Calculated properties

| crystal | space group | case | theory | remark | E$_{vac}$ − E$_{F}$ [eV] |
|---|---|---|---|---|---|
| Al$_{4}$NiIr$_{2}$Ru | P4mm | (110) facet, 8.4 Å thick layer | hybrid DFT (HSE06) | - | 4.9 |
| Mn$_{2}$CrC | Cmcm | (110) facet, 12.6 Å thick layer | DFT (r2SCAN) | doubtful | 3.9 |
| TaRh2Zn | I4/mmm | (100) surface, 4.1 Å film | r2SCAN+SOC | - | 4.7 |
| Ga$_{6}$ZnMg$_{5}$ | Immm | (001) facet, 19.0 Å thick layer | N12 | - | 3.6 |
| AgPdZrMg | F-43m | (110) facet, 18.6 Å thick layer | DFT (PBEsol) | - | 3.9 |
| La$_{2}$MgCa | P4/mmm | (110) facet, 14.1 Å thick layer | HSE03+SOC | - | 2.9 |
| GaZnMg$_{4}$ | - | (110) thin film, thickness ≈ 12 Å | HSE12 | - | 3.9 |
| Pd$_{5}$Fe$_{4}$ | I4/mmm | (110) facet, 11.3 Å thick layer | GAM | - | 4.3 |
| Pd3Sb2 | Ibam | (010) surface, 16.3 Å film | HSEsol | - | 4.7 |
| In$_{5}$Rh$_{2}$Ba | - | (010) thin film, approximately 8 Å thick, indexed in the ordered unit cell, with Zn on the outermost In sites | DFT (PBEsol) | - | 3.9 |
| Ru$_{3}$Nb | - | (0001) thin film, ~9 Å thick, outermost Ru replaced by Co | DFT (r2SCAN) | doubtful | 4.5 |
| Al$_{2}$FeRu | Fm-3m | (110) facet, 8.3 Å thick layer | MS-PBEl | - | 4.7 |
| Pt$_{8}$Ru | I4/mmm | (110) facet, 5.9 Å thick layer | GAM | - | 5.4 |
| Mo$_{2}$SeTe$_{3}$ | Pm | atomically thin sheet, 1-layer-thick film | DFT-LDA | doubtful | 4.7 |
| NiAl2 | I4/mmm | (100) surface, 8.0 Å film | mBEEF | - | 4.8 |
| NbTi5C6 | C2/m | (010) surface, 13.8 Å film | r2SCAN+SOC | - | 3.8 |
| Cu$_{2}$Ag | - | (11-20) thin film, film thickness ~8 Å, {211}-oriented with respect to the parent cubic axes, Rh in place of the outermost Ag | DFT (r2SCAN) | - | 4.7 |
| Ga$_{2}$Ir | P-62m | (10-10) facet, 18.4 Å thick layer | DFT (r2SCAN) | - | 4.8 |
| NiPt$_{3}$Co$_{4}$ | Immm | (010) facet, 3.7 Å thick layer | DFT (PBEsol) | - | 5.2 |
| Pt$_{5}$Rh$_{4}$ | I4/mmm | (100) facet, 8.2 Å thick layer | DFT (PBEsol) | - | 4.9 |
| AlLa$_{6}$Sb$_{2}$ | - | (10-10) thin film, approximately 7 Å thick, indexed in the ordered unit cell, with Nd on the outermost La sites | DFT (PBEsol) | - | 2.9 |
| AlCu$_{2}$Ba | Pmmn | (010) facet, 13.9 Å thick layer | vdW-DF2 | - | 3.2 |
| Sn$_{4}$Ir$_{4}$In$_{2}$Ba | I-42m | (100) facet, 10.6 Å thick layer | optPBE-vdW | - | 4.3 |
| InAu$_{3}$ | - | (001) thin film, ~10 Å thick, outermost In replaced by Sb | hybrid DFT (HSE06) | - | 4.6 |
| GaZn$_{3}$Pt$_{4}$ | I4/mmm | (100) facet, 10.0 Å thick layer | hybrid DFT (HSE06) | - | 4.6 |
| Ta2W3 | P4/mmm | (001) surface, 8.0 Å film | DFT (r2SCAN) | - | 4.1 |
| SnCoTi | Pnma | (010) facet, 8.1 Å thick layer | r2SCAN+rVV10 | - | 4.3 |
| YbNiAl | P-62m | (10-10) surface, 5.7 Å film | DFT (PBEsol) | - | 3.0 |
| Cu$_{4}$Y | I4/mmm | (001) facet, 4.4 Å thick layer | hybrid DFT (HSE06) | - | 3.2 |
| Ta4CoSi | P4/mcc | (101) surface, 7.7 Å film | DFT (PBEsol) | - | 4.3 |
| TaZrHfS$_{6}$ | Cm | atomically thin sheet, 2L | TASK | doubtful | 5.1 |
| PtGaSi | P4/nmm | (100) surface, 10.3 Å film | hybrid DFT (HSE06) | - | 4.7 |